Crystal, Symmetry, System, Method, Result, measured
Pd5ZnS, P4/mmm, -, DFT (r2SCAN), magnetic moment per atom 0.00 μB/atom, -
Na3GaS3(1 0 -2) surface, P2_1/c, -, DFT (r2SCAN), surface energy σ 0.32 J m-2, -
CdMn2SnO6, R3, -, "HSE06, on the structure from r2SCAN, of the electrons alone, at long wavelengths", double refraction 0.124; optical index n 2.668, -
Nb2O2(SO4)3, Pna2_1, -, r2SCAN+rVV10, bulk modulus K 46 GPa, -
CaMnSnO4, Imma, -, r2SCAN+U with independent particles and r2SCAN+U's gap, variation of the optical absorption onset with polarisation 0.16 eV; electronic contribution to the relative permittivity at the independent-particle level 3.74; optical absorption coefficient α at 589 nm 0.22 per μm; theoretical maximum solar cell efficiency for a film 50 nm thick 0.5 %, -
La3Cu2Sn3, Cmcm, -, DFT (r2SCAN), mean atomic volume 26.0 A^3/atom, -
Cd4BeS5, I-4, -, r2SCAN+rVV10, crystal density 4.60 g cm⁻³; signed distance to the hull of all other phases (positive above) 21 meV atom⁻¹; cohesive energy per atom 3.31 eV/atom, -
Sr2Zn3Ge, Pmm2, "wavelength: 1000, thickness: 10", DFT (r2SCAN), color coordinate a* -6; CIELAB b* 17; CIELAB chroma C*_ab 18; solar absorptance of a flat surface 46 %; daylight transmittance at a film thickness of 10 nm 43 %; width of the photon-energy range with indefinite permittivity 0.00 eV, -
Nd3ZnO, Cmcm, -, DFT (r2SCAN), intermediate principal plasma energy normalized to the largest 0.87; solar absorptance of a flat surface 42 %; daylight transmittance at a film thickness of 10 nm 32 %; localized surface plasmon resonance quality factor −ε_1/ε_2 at 633 nm 0.40; reflectance (633 nm) 61 %; absolute reflectance anisotropy between polarizations at 633 nm 8 points, -
Pb4SnTe5, R-3m, -, r2SCANh, calculated smallest direct gap 1.13 eV; crystal density 7.69 g cm⁻³; signed distance to the hull of all other phases (positive above) 3 meV atom⁻¹, "Pb0.8Sn0.2Te (alloy, Fm-3m): band gap = 0.21 eV (300 K, p-type, near-surface region, from extrapolation of capacitance curve, electrolyte capacitance-voltage)"
Hg2Cd2ZnTe5, C2, -, "r2SCAN with the gap of HSE06, with independent particles", max. principal RI (λ = 1550 nm) 3.13, -
ScNi, Pm-3m, "wavelength: 250, thickness: 10", "PBEsol, from the optical spectrum", Drude plasma energy ħω_p 6.47 eV, -